GaCo2Ge2 in P-3m1, #164 by r2SCAN => shear modulus G 65 GPa, modulus of elasticity in tension 171 GPa
HgTi in P4/mmm, #123, (101) face by the study of adsorption in BEEF-vdW (on RPBE's structures) => Bayesian error estimate for the COOH adsorption energy (BEEF-vdW) 0.22 eV, spread of the binding energy difference between adsorbed COOH and HCOO across the BEEF-vdW ensemble 0.16 eV, Bayesian error estimate for the HCOO adsorption energy (BEEF-vdW) 0.32 eV
HgAg2GeTe2S2 in C2, #5, substitutional Cr on the Ge site by the study of a defect (r²SCAN+rVV10, against HSE06's band edges) => mid-gap defect formation energy in the most favourable chemical-potential limit 1.60 eV
inverse spinel magnesium indate in Imma, #74 by HSE06 => V/N 12.5 Å³/atom
CoFe12Ge3 in Pm-3m, #221 by r2SCAN => net magnetization 2.06 Bohr magnetons per atom
In5P3Te3 in Pc, #7, (010) face by RPBE (remark: relaxed again to a volume 9% larger than its try's) => RPBE adsorption energy of H 0.68 eV
WSn7Pb8Te16 in Cm, #8, (11-1) face by r²SCAN+rVV10 => surface formation energy 0.42 J/m2
alpha-vanadium hemicarbide, Hf at infinite dilution by r2SCAN => hafnium heat of solution 0.52 eV, enthalpy of solution of Hf at saturation 1.31 eV, change in supercell volume due to one Hf atom 7.7 Å^3
MgCuAgSiTe4 in I-4, #82 by HSE06 => calculated lowest direct bandgap 1.51 eV
WSc2O6 in P42/mnm, #136, (110) face by r2SCAN => surface formation energy 0.94 J/m2
ZrHfSrBaO6 in F-43m, #216 by r2SCAN => V/N 14.4 Å³/atom
CdMgSeS in P3m1, #156 by r²SCAN+rVV10 => ΔEf -1.15 eV per atom
Ga4CdSb4S in Cm, #8 by r2SCAN => ρ_calc 5.37 g/cm^3, energy relative to the most stable decomposition products 29 meV per atom, cohesive energy per atom 2.87 eV per atom
magnesium selenite (MgSeO3) in Pnma, #62, (001) face by r²SCAN+rVV10 => surface formation energy 0.54 J/m2
V2ScO6 in P1, #1 by r²SCAN+U (remark: the magnetic order is undecided) => maximum local moment m_max 0.68 μB, saturation magnetic polarisation Js 0.04 T, energy by which FM order is favored over the best competing order -4 meV per magnetic atom
Tc2TaTi in Fm-3m, #225, (210) face by r2SCAN => surface formation energy 3.27 J/m2
calcium titanium trioxide (CaTiO3) in R-3, #148 by HSE06 => calculated energy gap 5.43 eV; vs experiment: CaTiO3 (Pnma): band gap = 3.5 eV (approximate value)
Fe2O3 in Ia-3, (111) surface by r²SCAN+U (remark: with the H2O split) => E_ads(H2O) on a metal or metalloid ion -1.19 eV, CO adsorption energy minus H2O adsorption energy on a metal/metalloid cation 0.86 eV
ordered Hf0.9375Ti0.0625O2 in Cm, #8, (010) face by r2SCAN => surface formation energy 1.39 J/m2
Ta2Sb4O11 in P-1, (001) surface by HSE06, as a correction to r²SCAN => HSE06 depth of the valence band maximum below the vacuum level 5.36 eV, depth of the HSE06 conduction band minimum below the vacuum level 1.49 eV
Ti2NbAl in Cmcm, (110) surface by r2SCAN (remark: on (110), next to Ti) => DFT-r2SCAN reaction barrier for NH3 dissociation from the adsorbed molecular precursor 0.74 eV, r2SCAN transition-state energy for NH3 dissociation -0.537 eV
Al2InN3 in Cmc21, #36, (110) face by r²SCAN+rVV10 => surface formation energy 2.26 J/m2
Ag5Sb in Cmmm, #65 by r²SCAN+rVV10 => V/N 18.3 Å³/atom
AgIn2SbTe2 in Cm by HSE06 => calculated energy gap 0.60 eV